First-principles data

With rMS-RPBEl, we obtain for a (100) slab of NbMoO4 (I-4m2) (4.0 Å thick film) (remark: doubtful: it includes the strain energy of another functional's geometry) a γ_surf of 0.69 J/m^2.

With HSE06, we obtain for the (0001) surface of SnGe (P63/mmc) (14.1 Å film, hydrogen-capped) a calculated band gap of 0.41 eV.